compound, space group, system, theory, remark, configurational energy relative to the ordered R3m structure containing 50% unlike pairs [meV atom⁻¹]
LaY3Zn3Ga, R-3m, R-3m order with 50% unlike pairs, r2SCAN+rVV10+SOC, doubtful: it includes the strain energy of another functional's geometry, -7.118
rhombohedral SrCa3MgIn3, R-3m, R-3m order with 25% unlike pairs, HSE03, doubtful: it includes the strain energy of another functional's geometry, 1.115